Calculated properties

At the r2SCAN level, Ba2GaTaO6 [Fm-3m] (remark: without LO-TO splitting) shows a highest Γ-point phonon frequency of 789 cm-1.

At the r2SCAN level, FeTiTe [F-43m] (remark: without LO-TO splitting) shows a highest Γ-point phonon frequency of 268 cm-1.

According to r²SCAN+rVV10, Rb2GeI2Br2 [Fmm2] (remark: without LO-TO splitting) has a highest Γ-point phonon frequency of 99 cm-1.

According to r²SCAN+rVV10, SrIBr [Pbcm] (remark: without LO-TO splitting) has a highest Γ-point phonon frequency of 159 cm-1.

According to r2SCAN, CaInF3 [R3m] (remark: without LO-TO splitting) has a highest Γ-point phonon frequency of 370 cm-1.

At the r²SCAN+rVV10 level, LiCaAs [Pnma] (remark: without LO-TO splitting) shows a highest Γ-point phonon frequency of 396 cm-1.

At the HSE06 level, LiLaO3H2 [P21/m] (remark: without LO-TO splitting) shows a highest Γ-point phonon frequency of 3913 cm-1.

At the r2SCAN level, ZrLuO3F [P21] (remark: without LO-TO splitting) shows a highest Γ-point phonon frequency of 697 cm-1.